* orthorhombic FrGdZnS3 in Cmcm, #63: r2SCAN+rVV10 largest spin moment within a sphere 6.96 μB, best other order less best altermagnet -1.5 meV per magnetic atom
* monoclinic AgCuInF6 in C2/c, #15: r2SCAN+U largest spin moment within a sphere 0.81 μB
* orthorhombic Sr2YMnO5 in Cmc21, #36: r2SCAN+U largest spin moment within a sphere 3.26 μB, best other order less best altermagnet -24 meV per magnetic atom
* monoclinic SnMoF5 in C2/c, #15: r2SCAN+U largest spin moment within a sphere 1.75 μB, mean spin splitting in the top 1 eV of filled states 0.050 eV, mean spin splitting in the bottom 1 eV of empty states 0.047 eV, best other order less best altermagnet -0.2 meV per magnetic atom
* Ruddlesden–Popper SrLa2Fe2O7 in I4/mmm, #139: r2SCAN+U largest spin moment within a sphere 3.84 μB
* Y7Co2S2 in Imm2: r²SCAN largest spin moment within a sphere 1.32 μB, best other order less best altermagnet -0.5 meV per magnetic atom
* PdCr6S8 in R-3: r²SCAN largest spin moment within a sphere 2.58 μB
* hexagonal Cs3V2Cl9 in P63/mmc, #194: r2SCAN+U+rVV10 largest spin moment within a sphere 1.71 μB, mean spin splitting in the top 1 eV of filled states 0.000 eV, mean spin splitting in the bottom 1 eV of empty states 0.00 eV, best other order less best altermagnet -0.1 meV per magnetic atom
* tetragonal Rh2Pt9Zn in P4/mmm, #123: r²SCAN largest spin moment within a sphere 0.54 μB
* Ca2CuIrO6 in C2/m: r2SCAN+U largest spin moment within a sphere 1.09 μB
* Y2CoIr4P3 in P-4m2: r²SCAN largest spin moment within a sphere 1.72 μB
* tetragonal La2CoPt3Si4 in P-4m2, #115: r²SCAN largest spin moment within a sphere 1.44 μB